Computed values

harmonic transition-state theory on optB88-vdW//rev-vdW-DF2 gives splitting of Ru(PF<sub>2</sub>)(PF<sub>3</sub>)<sub>2</sub>* into co-products Ru(PF<sub>2</sub>)(PF<sub>3</sub>)* and PF<sub>3</sub>* on the (0001) face of ruthenium (remark: the same calculation in rev-vdW-DF2 missed its lab check on barriers; an earlier saddle may be higher) a log10 of the forward rate coefficient in s⁻¹ at 200 °C of 8.6, a log10 of the forward rate coefficient in s⁻¹ at 300 °C of 9.3, a log10 of the forward rate coefficient in s⁻¹ at 400 °C of 9.8 and a log10 of the backward rate constant in site⁻¹ s⁻¹ at 300 °C and unit coverages of 7.5. harmonic transition-state theory on rev-vdW-DF2 predicts that the reaction MoCp(CO)2(NO)* → MoCp(CO)2* + NO* on Mo(110) precovered with 1.7 (Cp) per nm² (A = 1.75 nm²) (remark: this method missed its lab check on clean surfaces' barriers; an adsorbed state may be short-lived; it may split as it lands; the barrier may be too high, as the path starts above the reactants' lowest state; may be too fast, as any rise to the separated fragments isn't counted) has a log10 of the forward rate coefficient in s⁻¹ at 200 °C of 5.9, a log10 of the forward rate coefficient in s⁻¹ at 300 °C of 7.2 and a log10 of the forward rate coefficient in s⁻¹ at 400 °C of 8.0.